Simulation summary

r2SCAN+rVV10 run on LaHCl2 (R3m) finished: electrons per atom (filled shells, La 5d) = 1.7, electrons per atom (filled shells, La 4f) = 0.2, band centre from the valence band top (filled shells, La 4f) = -0.80 eV, electrons per atom (filled shells, H 1s) = 1.1, band centre from the valence band top (filled shells, H 1s) = -0.64 eV, electrons per atom (filled shells, Cl 3p) = 5.4